| Formula | Case | Functional | Remark | Result |
|---|---|---|---|---|
| nonpolar o-phase (Pbcn) HfO2 (110) film with 4 layers of metal ions and vacuum on both sides | indices for (a, b, c) = (4.9, 5.7, 5.2) Å, 3 H2O(ads) per 39 Å² on each side | r2SCAN+rVV10 | not checked against measurements | effective coordination number in cation layer 1 (counted from the surface, mean of both faces) 5.8; effective coordination number in cation layer 2 (counted from the surface, mean of both faces) 5.9 |
| freestanding ZrO2 membrane with (112) faces and 8 cation layers, derived from the tetragonal P42/nmc polymorph | indices for (a, b, c) = (3.6, 3.6, 5.2) Å, 3 NH3(ads) per 37 Å² on each side | r2SCAN+rVV10 | not checked against measurements; it may have no barrier to the lower form; only metastable | effective coordination number in cation layer 1 (counted from the surface, mean of both faces) 6.2; effective coordination number in cation layer 2 (counted from the surface, mean of both faces) 6.6; effective coordination number in cation layer 3 (counted from the surface, mean of both faces) 6.8; effective coordination number in cation layer 4 (counted from the surface, mean of both faces) 6.6 |
| a free-standing (110) film of 5 cation layers cut from polar orthorhombic (Pca21) Hf0.5Zr0.5O2 | polar axis c, Hf and Zr in alternate planes, bare | r2SCAN+rVV10 | not checked against measurements | effective coordination number in cation layer 1 (counted from the face with the higher vacuum level) 4.3; effective coordination number in cation layer 2 (counted from the face with the higher vacuum level) 6.6; effective coordination number in cation layer 3 (counted from the face with the higher vacuum level) 6.8; effective coordination number in cation layer 4 (counted from the face with the higher vacuum level) 6.6; effective coordination number in cation layer 5 (counted from the face with the higher vacuum level) 5.3 |